First-principles data

formula & symmetry & case & method & remark & result \\
\hline
tetragonal Ti$_{3}$CoZn$_{2}$ & P4/mmm, #123 & (110) face, 8.5 Å film & r²SCAN & - & density of states within about 0.2 eV of the Fermi level 0.605 states/eV per atom; spin polarisation near the Fermi level 9.53 %; largest spin moment on one atom 1.600 μB \\
tetragonal NbRu$_{3}$ & I4/mmm, #139 & (100) face, 7.7 Å film & r²SCAN+SOC & - & density of states within about 0.2 eV of the Fermi level 1.083 states/eV per atom \\
SrPdAuAs$_{2}$ & - & thin film exposing the (100) face, about 9 Å thick (on the ordered crystal's own axes), with Cu for the outermost Au & r²SCAN & - & density of states within about 0.2 eV of the Fermi level 0.372 states/eV per atom \\
hexagonal Pd$_{3}$In & P6$_{3}$/mmc, #194 & (0001) face, 20.4 Å film & LDA & - & density of states within about 0.2 eV of the Fermi level 0.804 states/eV per atom \\
trigonal U$_{2}$PN$_{2}$ & P$\bar{3}$m1, #164 & (11$\bar{2}$0) face, 7.5 Å film & TASK & - & density of states within about 0.2 eV of the Fermi level 0.786 states/eV per atom; spin polarisation near the Fermi level 100 %; largest spin moment on one atom 1.734 μB \\
hexagonal YbZnPb & P6$_{3}$mc, #186 & (10$\bar{1}$0) face, 8.1 Å film & HSE06 & - & density of states within about 0.2 eV of the Fermi level 0.534 states/eV per atom \\
Sc4Zn3Al & R-3m & (11-20) surface, 11.7 Å film & HSE06 & - & density of states within about 0.2 eV of the Fermi level 0.697 states/eV per atom \\
tetragonal Ti$_{5}$MoZn$_{4}$ & P4/mmm, #123 & - & GGA-PBEsol & - & density of states within about 0.2 eV of the Fermi level 0.699 states/eV per atom; shear modulus (Hill average) 55.19 GPa; Young's modulus (Hill average) 145.5 GPa; elastic constant C11 182.2 GPa; elastic constant C12 123.6 GPa; elastic constant C13 108.5 GPa \\
CrIr2Rh & I-4m2 & (100) surface, 3.8 Å film & r²SCAN+rVV10 & doubtful & density of states within about 0.2 eV of the Fermi level 1.236 states/eV per atom; spin polarisation near the Fermi level 37.65 %; largest spin moment on one atom 3.617 μB \\
BaAu$_{4}$As$_{2}$ & - & thin film exposing the (100) face, about 12 Å thick (on the ordered crystal's own axes) & BEEF-vdW & - & density of states within about 0.2 eV of the Fermi level 0.330 states/eV per atom \\
Ba$_{3}$Au$_{2}$Ge$_{4}$ & - & thin film exposing the (001) face, about 9 Å thick (on the ordered crystal's own axes), with Ca for the outermost Ba & r²SCAN & - & density of states within about 0.2 eV of the Fermi level 0.639 states/eV per atom \\
MgSc$_{2}$Ir & - & thin film exposing the (110) face, about 9 Å thick (on the ordered crystal's own axes), with Ru for the outermost Ir & GGA-PBEsol & doubtful & density of states within about 0.2 eV of the Fermi level 0.879 states/eV per atom \\
tetragonal CoNi$_{2}$Cu & I4/mmm, #139 & (100) face, 3.5 Å film & mTASK & - & density of states within about 0.2 eV of the Fermi level 0.767 states/eV per atom; spin polarisation near the Fermi level -65.22 %; largest spin moment on one atom 2.175 μB \\
cubic Sc$_{2}$RuNi & Fm$\bar{3}$m, #225 & (110) face, 6.7 Å film & HISS & - & density of states within about 0.2 eV of the Fermi level 0.395 states/eV per atom \\
hexagonal BaLaAu$_{4}$ & P6/mmm, #191 & (11$\bar{2}$0) face, 9.5 Å film & r²SCAN & - & density of states within about 0.2 eV of the Fermi level 0.512 states/eV per atom \\
tetragonal Zr$_{4}$IrGa & I422, #97 & - & HSE06 & - & density of states within about 0.2 eV of the Fermi level 0.626 states/eV per atom \\
Hf4AuSnN2 & P-6m2 & (11-20) surface, 4.8 Å film & HSE06 & - & density of states within about 0.2 eV of the Fermi level 0.498 states/eV per atom \\
TaSn2 & I4/mcm & (101) surface, 10.8 Å film & r²SCAN & - & density of states within about 0.2 eV of the Fermi level 0.521 states/eV per atom \\
rhombohedral Au$_{2}$AgZn$_{4}$ & R$\bar{3}$m, #166 & (10$\bar{1}$1) face, 11.1 Å film & GGA-PBEsol & - & density of states within about 0.2 eV of the Fermi level 0.304 states/eV per atom \\
Au4Sn2Bi3 & C2/m & (010) surface, 4.2 Å film & r²SCAN & - & density of states within about 0.2 eV of the Fermi level 0.515 states/eV per atom \\
tetragonal Zr$_{4}$TaC$_{4}$ & I4/m, #87 & (100) face, 7.3 Å film & GGA-PBEsol & - & density of states within about 0.2 eV of the Fermi level 0.396 states/eV per atom \\
rhombohedral Y$_{2}$SnC & R$\bar{3}$m, #166 & (11$\bar{2}$0) face, 3.6 Å film & r²SCAN+D3(BJ) & - & density of states within about 0.2 eV of the Fermi level 0.458 states/eV per atom \\
cubic SrPtIn & P2$_{1}$3, #198 & (001) face, 10.5 Å film & HISS & - & density of states within about 0.2 eV of the Fermi level 0.407 states/eV per atom \\
rhombohedral BaNi$_{2}$Si & R$\bar{3}$m, #166 & (11$\bar{2}$0) face, 12.0 Å film & WC & - & density of states within about 0.2 eV of the Fermi level 0.654 states/eV per atom \\